Simulation summary

CoZnCr4O8 (space group F-43m)
functional: DFT (r2SCAN)
remark: doubtful
orientationally averaged effective hole mass (harmonic average): 3.435 m_e

MgSiAs2 (space group Pna21)
functional: PBEsol+D3(BJ)
orientationally averaged effective hole mass (harmonic average): 0.248 m_e

MgBi$_{2}$TiO$_{6}$ (space group R$\bar{3}$, No. 148)
functional: DFT (PBEsol)
orientationally averaged effective hole mass (harmonic average): 1.012 m_e

ZrTe$_{2}$I$_{2}$, isolated sheet
functional: DFT (PBEsol)
orientationally averaged effective hole mass (harmonic average): 0.603 m_e

YTaBr$_{2}$Cl$_{6}$ (space group P1, No. 1)
functional: DFT-LDA
remark: doubtful
orientationally averaged effective hole mass (harmonic average): 2.201 m_e

TiWO5 (space group I4mm)
functional: DFT (r2SCAN)
remark: doubtful
orientationally averaged effective hole mass (harmonic average): 1.474 m_e

LuYO$_{3}$ (space group P3m1, No. 156)
functional: DFT (PBEsol)
orientationally averaged effective hole mass (harmonic average): 0.800 m_e
isotropic shear modulus μ (Hill approximation): 50.10 GPa
modulus of elasticity (Hill average): 136.0 GPa
elastic stiffness constant C$_{11}$: 272.3 GPa
elastic stiffness constant C$_{12}$: 159.7 GPa

monoclinic AlNbO$_{4}$, +1% uniaxial strain along [001]
functional: DFT (PBE)
orientationally averaged effective hole mass (harmonic average): 2.931 m_e